Calculated properties

[r2SCAN] Mo at a Σ = 13 (31-40)[0001] symmetric tilt GB in hexagonal close-packed Ru, one segregated atom for every 0.83 nm² of boundary (remark: not checked against measurements; the host has moments that may be an artifact): free-surface segregation energy from a substitutional site in bulk Ru (negative if bound) (solute left where the cleavage finds it) = -0.07 eV